Computed values

compound & space group & theory & remark & highest optical phonon frequency at Γ [cm-1] \\
\hline
Cd5Mg2S6Se & R3m & PET-OMat-S+D3(BJ) (machine-learned potential) & without LO-TO splitting & 381 \\
MgK2SnS4 & P-42m & SevenNet-l3i5 (machine-learned potential) & without LO-TO splitting & 321 \\
CoPd7 & Fm-3m & SevenNet-0 (machine-learned potential) & without LO-TO splitting & 195 \\
TiPd2Au4 & C2/m & EAM (force field) & without LO-TO splitting & 209 \\